First-principles data

Calculations on a Si–C defect pair (SiB–CN) in c-BN (charge +1, spin 1/2, about C3v symmetry, nucleus: B with 4 N at 1.56 Å, 2.83 Å from the atom with the most spin, mean of 3 alike) with HSE (remark: probably depends on the cell's size) yield a nuclear quadrupole coupling constant of ¹¹B of 0.04 MHz, an atomic spin population (Voronoi partitioning) of -0.003 electrons, a spin-up minus spin-down s occupation in the atom's PAW sphere of -0.001 electrons and a p-orbital spin population in the atom's PAW sphere of -0.003 electrons.